DFT results

PBEsol (partly with r2SCAN force constants) + T-matrix and Boltzmann transport predicts that an indium atom occupying a zinc lattice site (In_Zn) in cubic zinc telluride (charge state +1, free-carrier scattering neglected, defect concentration 1 × 10²⁰ cm⁻³) (remark: the same calculation in r2SCAN missed its lab check on dopants that give free carriers; the change in the bonds probably reaches beyond the atoms calculated) has a mean phonon-defect scattering rate at 0.5 THz (mass perturbation only) of 0.017 ns⁻¹, a mean phonon-defect scattering rate at 1 THz (mass perturbation only) of 0.73 ns⁻¹, a mean phonon-defect scattering rate at 1.5 THz (mass perturbation only) of 10 ns⁻¹ and a mean phonon-defect scattering rate at 2 THz (mass perturbation only) of 6.5 ns⁻¹.
HSE06 (partly with r2SCAN force constants) + T-matrix and Boltzmann transport predicts that a germanium atom occupying a zinc lattice site (Ge_Zn) in cubic zinc selenide (charge state +2, free-carrier scattering neglected, defect concentration 1 × 10²⁰ cm⁻³) (remark: the same calculation in r2SCAN missed its lab check on dopants that give free carriers; the change in the bonds probably reaches beyond the atoms calculated) has a mean phonon-defect scattering rate at 0.5 THz (mass perturbation only) of 0.00024 ns⁻¹, a mean phonon-defect scattering rate at 1 THz (mass perturbation only) of 0.0056 ns⁻¹, a mean phonon-defect scattering rate at 1.5 THz (mass perturbation only) of 0.062 ns⁻¹, a mean phonon-defect scattering rate at 2 THz (mass perturbation only) of 0.49 ns⁻¹ and a mean phonon-defect scattering rate at 3 THz (mass perturbation only) of 0.64 ns⁻¹.
PBEsol (partly with r2SCAN force constants) + T-matrix and Boltzmann transport predicts that a chromium atom occupying an indium lattice site (Cr_In) in cubic indium arsenide in F-43m (defect conc. 1E20/cm3, q = +1, 2 unpaired e⁻, excl. free-carrier scattering) (remark: the same calculation in r2SCAN missed its lab check on dopants that give free carriers; leaves out scattering by the defect's spin or reorientation; the host's gap nearly or wholly closes in this functional; sensitive to a small gap between the defect's levels) has a mean phonon-defect scattering rate at 0.5 THz (mass perturbation only) of 0.022 ns⁻¹, a mean phonon-defect scattering rate at 1 THz (mass perturbation only) of 0.58 ns⁻¹, a mean phonon-defect scattering rate at 1.5 THz (mass perturbation only) of 10 ns⁻¹ and a mean phonon-defect scattering rate at 2 THz (mass perturbation only) of 23 ns⁻¹.
r2SCAN + T-matrix and Boltzmann transport predicts that an iodine atom occupying a carbon lattice site (I_C) in zinc-blende silicon carbide (charge state +1, free-carrier scattering neglected, defect concentration 1 × 10²⁰ cm⁻³) (remark: this method missed its lab check on dopants that give free carriers) has a mean phonon-defect scattering rate at 2 THz (mass perturbation only) of 1.5 ns⁻¹, a mean phonon-defect scattering rate at 3 THz (mass perturbation only) of 13 ns⁻¹, a mean phonon-defect scattering rate at 4 THz (mass perturbation only) of 110 ns⁻¹, a mean phonon-defect scattering rate at 6 THz (mass perturbation only) of 270 ns⁻¹, a mean phonon-defect scattering rate at 8 THz (mass perturbation only) of 79 ns⁻¹ and a mean phonon-defect scattering rate at 12 THz (mass perturbation only) of 75 ns⁻¹.
HSE06 (partly with r2SCAN force constants) + T-matrix and Boltzmann transport gives C on Al's site in α-Al2O3 in R-3c (charge -1, no free-carrier scattering, 1e20 defects/cm³) (remark: the same calculation in r2SCAN missed its lab check on dopants that give free carriers) a mean phonon-defect scattering rate at 2 THz (mass perturbation only) of 0.022 ns⁻¹, a mean phonon-defect scattering rate at 3 THz (mass perturbation only) of 0.11 ns⁻¹, a mean phonon-defect scattering rate at 4 THz (mass perturbation only) of 0.37 ns⁻¹, a mean phonon-defect scattering rate at 6 THz (mass perturbation only) of 2.2 ns⁻¹, a mean phonon-defect scattering rate at 8 THz (mass perturbation only) of 11 ns⁻¹ and a mean phonon-defect scattering rate at 12 THz (mass perturbation only) of 18 ns⁻¹.
r2SCAN + T-matrix and Boltzmann transport predicts that a hydrogen atom occupying a nitrogen lattice site (H_N) in zinc-blende boron nitride (charge state 0, optimized geometry with off-center H, 1E20 defects/cc) (remark: this method missed its lab check) has a mean phonon-defect scattering rate at 3 THz (mass perturbation only) of 0.023 ns⁻¹, a mean phonon-defect scattering rate at 4 THz (mass perturbation only) of 0.071 ns⁻¹, a mean phonon-defect scattering rate at 6 THz (mass perturbation only) of 0.34 ns⁻¹, a mean phonon-defect scattering rate at 8 THz (mass perturbation only) of 1.0 ns⁻¹, a mean phonon-defect scattering rate at 12 THz (mass perturbation only) of 4.6 ns⁻¹ and a mean phonon-defect scattering rate at 16 THz (mass perturbation only) of 16 ns⁻¹.
HSE06 (partly with r2SCAN force constants) + T-matrix and Boltzmann transport predicts that Mg on Zn's site in ZnInGaO4 in R3m (ordered model, neutral, 1e20 defects/cm³) (remark: the same calculation in r2SCAN missed its lab check; the real, disordered material conducts heat much less well) has a mean phonon-defect scattering rate at 1.5 THz (mass perturbation only) of 0.17 ns⁻¹.
r2SCAN + T-matrix and Boltzmann transport predicts that N on O's site in alpha-Ga2O3 in R-3c (charge +5, N relaxed off the site, like an interstitial beside a vacancy, no free-carrier scattering, 1e20 defects/cm³) (remark: this method missed its lab check on dopants that give free carriers) has a mean phonon-defect scattering rate at 1.5 THz (mass perturbation only) of 0.00017 ns⁻¹, a mean phonon-defect scattering rate at 2 THz (mass perturbation only) of 0.00052 ns⁻¹, a mean phonon-defect scattering rate at 3 THz (mass perturbation only) of 0.0023 ns⁻¹, a mean phonon-defect scattering rate at 4 THz (mass perturbation only) of 0.0061 ns⁻¹, a mean phonon-defect scattering rate at 6 THz (mass perturbation only) of 0.0051 ns⁻¹ and a mean phonon-defect scattering rate at 8 THz (mass perturbation only) of 0.092 ns⁻¹.